- SrCaRhZn (space group R3m): r2SCAN+rVV10 400–700 nm absorption cross section per volume of a sphere in water in the small-particle limit 29 μm²/μm³, 700–1350 nm absorption cross section per volume of a sphere in water in the small-particle limit 9.9 μm²/μm³
- LaHfZn17 (space group R3m): r²SCAN 400–700 nm absorption cross section per volume of a sphere in water in the small-particle limit 8.9 μm²/μm³, 700–1350 nm absorption cross section per volume of a sphere in water in the small-particle limit 3.7 μm²/μm³
- Ca₆CuIn₅ (space group Cmmm): r²SCAN 400–700 nm absorption cross section per volume of a sphere in water in the small-particle limit 25 μm²/μm³, 700–1350 nm absorption cross section per volume of a sphere in water in the small-particle limit 6.9 μm²/μm³
- Fe₂RhGa (space group F4̄3m): r²SCAN 400–700 nm absorption cross section per volume of a sphere in water in the small-particle limit 14 μm²/μm³, 700–1350 nm absorption cross section per volume of a sphere in water in the small-particle limit 5.4 μm²/μm³
- Hf₂ZrRu₃ (space group P3̄m1): r²SCAN 400–700 nm absorption cross section per volume of a sphere in water in the small-particle limit 11 μm²/μm³, 700–1350 nm absorption cross section per volume of a sphere in water in the small-particle limit 4.7 μm²/μm³
- NiIr₅ (space group Cmmm): r²SCAN 400–700 nm absorption cross section per volume of a sphere in water in the small-particle limit 7.4 μm²/μm³, 700–1350 nm absorption cross section per volume of a sphere in water in the small-particle limit 1.8 μm²/μm³
- Au4GaSnSb2 (space group I4/mmm): r²SCAN 400–700 nm absorption cross section per volume of a sphere in water in the small-particle limit 7.1 μm²/μm³, 700–1350 nm absorption cross section per volume of a sphere in water in the small-particle limit 2.0 μm²/μm³
- Ti₂CAs (space group R3m): r²SCAN 400–700 nm absorption cross section per volume of a sphere in water in the small-particle limit 13 μm²/μm³, 700–1350 nm absorption cross section per volume of a sphere in water in the small-particle limit 5.6 μm²/μm³
- Mg₈RhAu₂ (space group C2/m): r²SCAN 400–700 nm absorption cross section per volume of a sphere in water in the small-particle limit 17 μm²/μm³, 700–1350 nm absorption cross section per volume of a sphere in water in the small-particle limit 3.6 μm²/μm³
- Ag₃ZnGa₁₂ (space group P4/mmm): r²SCAN 400–700 nm absorption cross section per volume of a sphere in water in the small-particle limit 3.8 μm²/μm³, 700–1350 nm absorption cross section per volume of a sphere in water in the small-particle limit 1.2 μm²/μm³
- Ti2ZnIn (space group I4/mmm): r²SCAN 400–700 nm absorption cross section per volume of a sphere in water in the small-particle limit 15 μm²/μm³, 700–1350 nm absorption cross section per volume of a sphere in water in the small-particle limit 5.0 μm²/μm³
- Ta5Al2Sn (space group Fmmm): r²SCAN 400–700 nm absorption cross section per volume of a sphere in water in the small-particle limit 12 μm²/μm³, 700–1350 nm absorption cross section per volume of a sphere in water in the small-particle limit 4.8 μm²/μm³
- CaLa5Ag6 (space group Cmmm): r²SCAN 400–700 nm absorption cross section per volume of a sphere in water in the small-particle limit 29 μm²/μm³, 700–1350 nm absorption cross section per volume of a sphere in water in the small-particle limit 8.3 μm²/μm³
- Er₂RhSi₃ (space group P6₃/mmc): r²SCAN 400–700 nm absorption cross section per volume of a sphere in water in the small-particle limit 14 μm²/μm³, 700–1350 nm absorption cross section per volume of a sphere in water in the small-particle limit 5.3 μm²/μm³
- Pt₄Cu₃ (space group C2/m): r²SCAN 400–700 nm absorption cross section per volume of a sphere in water in the small-particle limit 15 μm²/μm³, 700–1350 nm absorption cross section per volume of a sphere in water in the small-particle limit 2.8 μm²/μm³
- Y2Ni2Sb (space group P4/mbm): r²SCAN 400–700 nm absorption cross section per volume of a sphere in water in the small-particle limit 17 μm²/μm³, 700–1350 nm absorption cross section per volume of a sphere in water in the small-particle limit 4.9 μm²/μm³
- Zr₄GaSb (space group P4/mcc): r²SCAN 400–700 nm absorption cross section per volume of a sphere in water in the small-particle limit 15 μm²/μm³, 700–1350 nm absorption cross section per volume of a sphere in water in the small-particle limit 5.3 μm²/μm³
- pentatungsten trisilicide (W₅Si₃) (space group I4/mcm): r²SCAN 400–700 nm absorption cross section per volume of a sphere in water in the small-particle limit 12 μm²/μm³, 700–1350 nm absorption cross section per volume of a sphere in water in the small-particle limit 3.8 μm²/μm³
- CaLaCu₂ (space group P6₃/mmc): r²SCAN 400–700 nm absorption cross section per volume of a sphere in water in the small-particle limit 26 μm²/μm³, 700–1350 nm absorption cross section per volume of a sphere in water in the small-particle limit 6.2 μm²/μm³
- La₂NiRhZn₄ (space group Amm2): r²SCAN 400–700 nm absorption cross section per volume of a sphere in water in the small-particle limit 15 μm²/μm³, 700–1350 nm absorption cross section per volume of a sphere in water in the small-particle limit 6.0 μm²/μm³
- ScFe₄P₂ (space group P4₂/mnm): r²SCAN 400–700 nm absorption cross section per volume of a sphere in water in the small-particle limit 17 μm²/μm³, 700–1350 nm absorption cross section per volume of a sphere in water in the small-particle limit 5.2 μm²/μm³
- Sc2HfTi3N6 (space group C2/m): r²SCAN 400–700 nm absorption cross section per volume of a sphere in water in the small-particle limit 38 μm²/μm³, 700–1350 nm absorption cross section per volume of a sphere in water in the small-particle limit 4.9 μm²/μm³
- Ir₆Zn₅Ge (space group Cmmm): r²SCAN 400–700 nm absorption cross section per volume of a sphere in water in the small-particle limit 17 μm²/μm³, 700–1350 nm absorption cross section per volume of a sphere in water in the small-particle limit 8.8 μm²/μm³
- CaMg₁₄Al (space group Amm2): r²SCAN 400–700 nm absorption cross section per volume of a sphere in water in the small-particle limit 7.2 μm²/μm³, 700–1350 nm absorption cross section per volume of a sphere in water in the small-particle limit 1.3 μm²/μm³
- Ta₃RhAl₂C (space group Fd3̄m): r²SCAN 400–700 nm absorption cross section per volume of a sphere in water in the small-particle limit 14 μm²/μm³, 700–1350 nm absorption cross section per volume of a sphere in water in the small-particle limit 4.8 μm²/μm³
- Ca2Ag2Si (space group C2/c): r²SCAN 400–700 nm absorption cross section per volume of a sphere in water in the small-particle limit 23 μm²/μm³, 700–1350 nm absorption cross section per volume of a sphere in water in the small-particle limit 4.3 μm²/μm³
- Mg3Pd (space group P63cm): r²SCAN 400–700 nm absorption cross section per volume of a sphere in water in the small-particle limit 24 μm²/μm³, 700–1350 nm absorption cross section per volume of a sphere in water in the small-particle limit 2.9 μm²/μm³
- Mg₄Ru (space group I4/m): r²SCAN 400–700 nm absorption cross section per volume of a sphere in water in the small-particle limit 11 μm²/μm³, 700–1350 nm absorption cross section per volume of a sphere in water in the small-particle limit 6.4 μm²/μm³
- Y₂PTe (space group R3m): r2SCAN+rVV10 400–700 nm absorption cross section per volume of a sphere in water in the small-particle limit 11 μm²/μm³, 700–1350 nm absorption cross section per volume of a sphere in water in the small-particle limit 6.4 μm²/μm³
- Pd₃Zn (space group Pm3̄m): r²SCAN 400–700 nm absorption cross section per volume of a sphere in water in the small-particle limit 18 μm²/μm³, 700–1350 nm absorption cross section per volume of a sphere in water in the small-particle limit 4.8 μm²/μm³
- YAu₆Sn (space group C2/m): r²SCAN 400–700 nm absorption cross section per volume of a sphere in water in the small-particle limit 17 μm²/μm³, 700–1350 nm absorption cross section per volume of a sphere in water in the small-particle limit 2.8 μm²/μm³
- LiSmGe (space group P-62m): r²SCAN 400–700 nm absorption cross section per volume of a sphere in water in the small-particle limit 13 μm²/μm³, 700–1350 nm absorption cross section per volume of a sphere in water in the small-particle limit 3.2 μm²/μm³